According to PBE, TlAlPAs (R3m) has a theoretical energy of the lowest unoccupied state relative to the highest occupied state of 0.000 eV.
At the PBE+D3 level, neutral V_In in 2H delafossite copper indium oxide (calculated in a cell of 32 atoms) shows a theoretical energy of the lowest unoccupied state relative to the highest occupied state of 0.000 eV.
At the PBE+D3(BJ) level, In_Sn in TiSnS₄ (P3m1) (1 of 4 replaced) (remark: doubtful: the moment doesn't fit the electron count, so bands are partly filled on this k-mesh) shows a theoretical energy of the lowest unoccupied state relative to the highest occupied state of 0.000 eV.
At the PBE level, Sb_Ge in Sn₂GeSi (P-4m2) (doped with 25% antimony) shows a theoretical energy of the lowest unoccupied state relative to the highest occupied state of 0.000 eV.
According to r²SCAN, In substituting for Zn (next to 4 S) in Cd2Zn2S3Te (P3m1) (12.5% In) has a theoretical energy of the lowest unoccupied state relative to the highest occupied state of 0.000 eV.
According to PW91, neutral Cuᵢ in Sn₂GeSi₅ (Pm) (calculated in a cell of 32 atoms) has a theoretical energy of the lowest unoccupied state relative to the highest occupied state of 0.000 eV.
According to LDA, Al_Zn (site 4 of 4) in Hg₃Zn₄Se₂Te₅ (Cm) (1 of 12 replaced) has a theoretical energy of the lowest unoccupied state relative to the highest occupied state of 0.000 eV.
At the PBEsol level, Si_As (site 2 of 2) in In₂Al₂As₂SbP (Pm) (doped with 25% silicon) shows a theoretical energy of the lowest unoccupied state relative to the highest occupied state of 0.000 eV.
At the rev-vdW-DF2 level, a vanadium dopant on a titanium site in 1T-titanium disulfide (biaxial ε∥ = +1% on (0001), doping level 1/9) (remark: doubtful: the moment doesn't fit the electron count, so bands are partly filled on this k-mesh) shows a theoretical energy of the lowest unoccupied state relative to the highest occupied state of 0.000 eV.
At the LDA level, neutral S_Mo (next to 3 S and 3 Se) in Mo₂S₂SeTe (P3m1) (calculated in a cell of 24 atoms) shows a theoretical energy of the lowest unoccupied state relative to the highest occupied state of 0.000 eV.
According to HSE06@PBE, Li₂HgI₄ (P-42m) has a theoretical energy of the lowest unoccupied state relative to the highest occupied state of 2.550 eV.
According to LDA, a neutral Sb vacancy (next to 2 Ga and 2 In) in InGa3Sb3As (Amm2) (32-atom cell) has a theoretical energy of the lowest unoccupied state relative to the highest occupied state of 0.000 eV.